monoclinic AcGaN2 in No. 14 by r2SCAN with the gap of HSE06, with independent particles => highest principal refractive index at 532 nm 2.67
trigonal CaMg2P2 in No. 164 by r2SCAN with the gap of HSE06, with independent particles => highest principal refractive index at 532 nm 2.98
Pb4Hf3TiO12 in Pm by r2SCAN with the gap of HSE06, with independent particles => highest principal refractive index at 532 nm 2.44
rhombohedral Hf3TiSn4O12 in No. 148 by r2SCAN with the gap of HSE06, with independent particles => highest principal refractive index at 532 nm 2.24
monoclinic Zr3TaO3NS4 in No. 12 by r2SCAN with the gap of HSE06, with independent particles => highest principal refractive index at 532 nm 3.09